Computed values

layer of adsorbed C6H6 on β-Mo2N(001) with mixed Mo/N termination, supercell area of 1.08 nm² by RPBE//rev-vdW-DF2 (remark: not checked against measurements; at best metastable in rev-vdW-DF2) -> integral adsorption energy per adsorbate at 2.8 nm⁻² (negative if bound) 0.17 eV
GaP (F-43m), Frank partial of vacancy type, Burgers vector 1/3⟨111⟩, line along ⟨110⟩, fault plane (111), core structure: 5/7 ring, with every atom fourfold, dipole array with cores 16 Å apart by r2SCAN meta-GGA (remark: this method missed its lab check; the cell has little or no gap, so it may not be converged; the structures' cores lie at unlike spacings) -> core energy relative to the lowest-energy core structure in r2SCAN, average of the Ga and P cores 0.176 eV/Å
alpha-quartz SiO2 (P3221), S_{O}-C_{Si}, charge 0, C1 symmetry, local vibrational mode: the 3rd highest of 3, in a phonon gap by RPBE at r2SCAN's lattice (remark: its lab check passed, but had no case like this; may lie within the host's longitudinal optical band) -> harmonic frequency 866 cm⁻¹
clean (100) face of silicon with p(2×2)-ordered buckled dimers, band of the rock of CH3 bonded to Si (mixed with the antisymmetric Si-C stretch of CH3 bonded to Si; the 3rd highest in wavenumber of 3 such; 3 modes per cell) at the reacting site after the step SiMe3Cl → SiMe3* + Cl*, 1.2 nm² surface cell by r2SCAN+rVV10 (remark: not checked against measurements; this method's intensities are noisy on Si and Ge, and weak ones by twofold or more; the product may have lower forms) -> IR intensity per cell with the field normal to the surface 0.7 km/mol